Computed values

At the a hydrogen-like model (on r2SCAN's band mass) level, Na in an interstitial position (Na_i) in CdAg4Ge2S7 in Cc (remark: a hydrogen-like estimate) shows a donor transition level below the conduction band minimum of 0.03 eV and a distance of the deepest charge transition level from the closer band edge of 0.03 eV. At the a hydrogen-like model (on r2SCAN's band mass) level, Li in an interstitial position (Li_i) in MgAg2GeO4 in I-4 (remark: a hydrogen-like estimate) shows a donor transition level below the conduction band minimum of 0.05 eV and a distance of the deepest charge transition level from the closer band edge of 0.05 eV. At the a hydrogen-like model (on r2SCAN+rVV10's band mass) level, Ag in an interstitial position (Ag_i) in AlIn2Sb3 in I-4m2 (remark: a hydrogen-like estimate) shows a donor transition level below the conduction band minimum of 0.00 eV and a distance of the deepest charge transition level from the closer band edge of 0.00 eV. According to r2SCAN, against HSE06's band edges, N on O's site in BaSiO3 in P212121 has a donor transition level below the conduction band minimum of 5.60 eV, a depth of the deepest N level of 2.35 eV and a defect acceptor level above the valence band edge of 2.35 eV. According to r2SCAN, against HSE06's band edges, Ni in an interstitial position (Ni_i) in NbSnO4 in Cm has a donor transition level below the conduction band minimum of 0.29 eV and a distance of the deepest charge transition level from the closer band edge of 0.93 eV. At the r2SCAN, against HSE06's band edges level, Zn in an interstitial position (Zn_i) in ScLa3O6 in R-3 shows a donor transition level below the conduction band minimum of 1.83 eV, a defect acceptor level above the valence band edge of 4.74 eV and a distance of the deepest charge transition level from the closer band edge of 1.83 eV. According to r2SCAN, against HSE06's band edges, P on Si's site in alpha-quartz SiO2 in P3221 has a donor transition level below the conduction band minimum of 1.70 eV, a defect acceptor level above the valence band edge of 6.08 eV and a distance of the deepest charge transition level from the closer band edge of 1.70 eV. According to r2SCAN, against HSE06's band edges, Pt on Al's site in Ag2Al2SeS3 in C2 has a donor transition level below the conduction band minimum of 2.10 eV, a defect acceptor level above the valence band edge of 1.58 eV and a distance of the deepest charge transition level from the closer band edge of 1.33 eV.